Q: What does PET-MAD-S 1.6 (machine-learned potential) give for Sc₂SeS₂ in Fdd2?
A: The ΔHf is -2.14 eV atom⁻¹.

Q: What does EAM (force field) give for MoCuAl₂ in P4/mmm (remark: doubtful: it relaxed to a cell whose proportions differ from the given one's by over 8%)?
A: The cell volume per atom is 15.7 Å³ per atom.

Task: estimate the DFT-PBEsol result for VAg in P4/nmm.
Answer: ΔHf 0.21 eV atom⁻¹

Task: estimate the DFT-PBEsol result for Zn3Ga5 in R-3m.
Answer: cell volume per atom 16.5 Å³ per atom

Task: estimate the DFT (LDA) result for TiNiSi₂ in P4/nmm.
Answer: N(E) within ~0.2 eV of EF 0.694 states/eV per atom

Q: What does DFT-PBEsol give for TiTaNbAl in F-43m?
A: The ΔHf is -0.15 eV atom⁻¹.

Task: estimate the MGGAC result for YPd₂Al₃ in P6/mmm.
Answer: N(E) within ~0.2 eV of EF 0.377 states/eV per atom

Task: estimate the DFT-PBEsol result for Ag₂CdGeS₂Se₂ in C2.
Answer: Debye temperature ΘD from the average sound velocity 201.2 K

Q: What does r²SCAN+D3(BJ)-ATM give for Fr₂HfF₆ in P-3m1?
A: The ΔHf is -3.71 eV atom⁻¹.

Q: What does hybrid DFT (HSE06) give for Na₂HgF₅ in P4/mmm?
A: The min. optical phonon freq. at Γ (imag. as negative) is -152.2 cm-1.

Q: What does DFT-PBEsol give for FrInO₂ in I-42d?
A: The single-crystal elastic constant C13 is 41.67 GPa, the single-crystal elastic constant C33 is 44.56 GPa, the single-crystal elastic constant C44 is 23.30 GPa, the Poisson's ratio (Hill) is 0.346, the vL (polycrystal) is 3.148 km s⁻¹ and the aggregate shear-wave velocity VS is 1.526 km s⁻¹.

Q: What does optB86b-vdW give for YIn4P5 in I-4m2 (remark: doubtful: it includes the strain energy of another functional's geometry)?
A: The ΔHf is -0.34 eV atom⁻¹.